DFT results

Calculations on an O atom (neighbours Zn at 1.96 Å (which has 4 O), Zn at 2.03 Å (4 O), In at 2.19 Å (6 O), In at 2.23 Å (6 O); 2.58 Å from the defect) at an O vacancy (charge +2; the missing O was bonded to 1 Ga and 2 Zn; nearest metals Zn at 2.2 Å, Ga at 2.5 Å, Zn at 2.8 Å, Ga at 3.1 Å and Ga at 3.5 Å) in amorphous form of InGaZnO4 with LAK with a full core hole on r2SCAN geometries (remark: such values missed their lab check; a learned potential made the glass) yield a ΔE_onset (O K-edge XAS, relative to the same atom without the defect) of 0.18 eV and an E_centroid(with defect) − E_centroid(without defect) for the same atom's O K-edge absorption of -0.33 eV.